First-principles data

CaIn2Se2 (space group R-3m); r2SCAN+rVV10; elastic shear modulus: 24 GPa; elastic modulus: 59 GPa
Ag7AsSe2S4 (space group P213); r2SCAN; elastic shear modulus: 13 GPa; elastic modulus: 36 GPa
ZrTaB4 (space group R-3m); r2SCAN; elastic shear modulus: 241 GPa; elastic modulus: 556 GPa
Be2GeO4 (space group I-42m); r2SCAN; elastic shear modulus: 88 GPa; elastic modulus: 219 GPa